First-principles data

bare (111) face of Pt, one impact of a neutral 4 eV Xe atom, approach at 45° from perpendicular, extrapolated incoming path passing two first-layer Pt atoms at 1.84 and 1.91 Å, target temperature 0 K, depth increasing inward from the highest host atom by r2SCAN molecular dynamics (remark: one trajectory, not a mean) -> kinetic energy of the slab (at 502.7 fs) 0.48 eV
atomic Br adsorbed on hydroxylated α-Al2O3(0001), with 15.3 bridging OH per nm², adsorbate loading of 0.73 per nm² by HSE06-D3//r2SCAN+rVV10 (remark: not checked against measurements) -> adsorption energy (negative if bound) -0.88 eV, adsorption energy (against half a free Br2 molecule) 0.27 eV